According to r2SCAN with HSE06 band edges, Na on Ga's site in β-Ga2O3 (space group C2/m) (site 4i at 0.34 0 0.19, in the growth that favours it most) (remark: further charges may be stable) has an E_form at the VBM (q = -1) of 5.43 eV and an E_form at the VBM (q = -2) of 7.33 eV.
According to DFT-r2SCAN, an Al1 Ge1 Pd5(100) slab (space group P4/mmm) (top layer half a plane of Pd₂Al, then Pd₃Ge) has a shift of the outer Pd atoms toward the vacuum, relative to the slab midplane of -0.11 Å and a shift of the outer Al atoms toward the vacuum, relative to the slab midplane of -0.50 Å.